First-principles data

At the r2SCAN level, ScPt12Sn3 (space group P4/mmm, tetragonal) shows a free-carrier plasma energy without interband screening of 2.22 eV, a lowest principal unscreened plasma frequency of 1.75 eV, a lowest volume plasmon energy Ep of 19.86 eV, a solar absorptance of an opaque sample of 41 %, a daylight transmission at 10 nm thickness of 10 % and a spectral extent of optical hyperbolicity of 0.00 eV.